crystal	space group	case	theory	remark	result
Bi₂AsPO₈	C2	-	DFT-PBEsol	-	hole eff. mass (directional harmonic avg.) 1.706 m_e
ordered Hg₀.₃₇₅Zn₀.₆₂₅S	Pm	-	DFT-PBE	-	hole eff. mass (directional harmonic avg.) 0.355 m_e
ScIn₂GaN₄	P3m1	biaxial ε_∥ = -2.4%, (0001) plane	DFT-PBE	-	hole eff. mass (directional harmonic avg.) 0.585 m_e; E(ε) − E(0) 14.06 meV atom⁻¹; mean in-plane stress σ_∥ (positive = tensile) -6.485 GPa
YSc₂AlN₄	I-4m2	-	DFT-PBEsol	-	hole eff. mass (directional harmonic avg.) 0.318 m_e
HgMg₂SeTe₂	I-4m2	-	PBEsol+D3(BJ)	-	hole eff. mass (directional harmonic avg.) 0.260 m_e; G_H 11.01 GPa; E_Hill 30.47 GPa; C11 66.67 GPa; C12 34.47 GPa
marcasite-type ruthenium diarsenide	Pnnm	-	DFT-PBEsol	-	hole eff. mass (directional harmonic avg.) 0.282 m_e
ilmenite-type manganese metagermanate	-	ε = +2% along [0001], all other strain components zero	DFT-PBEsol	doubtful	hole eff. mass (directional harmonic avg.) 2.400 m_e
Rb₂CsScF₆	I4/m	biaxial ε_∥ = -1.2%, (110) plane	DFT (LDA)	doubtful	hole eff. mass (directional harmonic avg.) 2.622 m_e
BaHg₂Si₂Se₇	Pc	-	DFT-PBE	-	hole eff. mass (directional harmonic avg.) 0.767 m_e
Mo2Se3Te	Imm2	+1.5% biaxial strain in the (010) plane	DFT (LDA)	-	hole eff. mass (directional harmonic avg.) 0.970 m_e
ordered AlSe₀.₇₅S₀.₂₅	P3m1	-	PBE+D3	-	hole eff. mass (directional harmonic avg.) 0.501 m_e; G_H 17.72 GPa; E_Hill 44.59 GPa; C11 93.42 GPa; C12 25.73 GPa
CuGaW₂O₈	P2	biaxial ε_∥ = +1.5%, (100) plane	DFT-PBEsol	doubtful	hole eff. mass (directional harmonic avg.) 2.993 m_e